Simulation summary

DFT-LDA run on AlGaCu3Ce in P2/m, biaxially strained by +2.4% in the (010) plane, cell otherwise fixed (remark: doubtful) finished: electronic DOS in a window of about ±0.2 eV centered on the Fermi energy = 1.155 states/eV per atom
DFT (PBEsol) run on IrVS4 in P2_1/c, at a pressure of 5 GPa finished: net spin moment = 0.26 μ_B/atom
DFT (PBEsol) run on Cd2Hg3Se2Te3 in Imm2, +3% biaxial strain in the (001) plane finished: E(ε) − E(0) = 6.606 meV/atom, mean in-plane stress (negative in compression) = 1.110 GPa
DFT (PBEsol) run on ReZrSi in P-62m finished: enthalpy of formation = -0.82 eV atom⁻¹
DFT-LDA run on orthorhombic perovskite cadmium metatitanate in Pnma (remark: doubtful: it includes the strain energy of another functional's geometry) finished: enthalpy of formation = -2.55 eV atom⁻¹ [experiment: CdTiO3 (hexagonal, R-3): formation enthalpy = -1186.6 kJ/mol (298 K)]
PET-OMAD-S (machine-learned potential) run on NbTiC2 in P4/mmm finished: volume per atom = 10.5 A^3/atom
RPBE run on D019 yttrium trialuminide (remark: without LO-TO splitting) finished: maximum zone-center phonon frequency (no LO-TO splitting) = 321 cm-1
DFT (PBE) run on ordered InGa0.5Al0.5O3 in Cm, ε_biax = +1% in the (100) plane finished: volume per atom = 12.3 A^3/atom
DFT-LDA run on WC-type MoN in P-6m2 (remark: doubtful: it includes the strain energy of another functional's geometry) finished: energy per atom referenced to the NiAs-type structure = 83.67 meV/atom
r2SCAN meta-GGA run on V6Na3N11 in P4bm, ε_biax = +1.2% in the (100) plane finished: direction-averaged hole mass m_h (harmonic mean) = 1.702 m_0, E(ε) − E(0) = 1.246 meV/atom, mean in-plane stress (negative in compression) = 1.201 GPa
DFT (PBEsol) run on CsSb2Se4 in P-1, +1% biaxial strain in the (001) plane finished: direction-averaged hole mass m_h (harmonic mean) = 0.593 m_0, E(ε) − E(0) = 0.650 meV/atom, mean in-plane stress (negative in compression) = 0.367 GPa
LDA (VWN) run on CaNaSb in P4/nmm finished: conduction-band effective mass = 0.44 m_0